Formula & Space group & Functional & Directional harmonic mean hole mass ⟨1/m$_h$*⟩⁻¹ [m_0] & Highest phonon frequency at q = 0 for the cell used in the calculation [cm⁻¹] & Enthalpy of mixing ΔH$_{mix}$ from the Imma end members ScZnRhO$_4$ and InZnRhO$_4$ [meV atom⁻¹] \\
\hline
ScInZn2Rh2O8 & C2/m & r²SCAN & 1.792 & 638.1 & 3.588 \\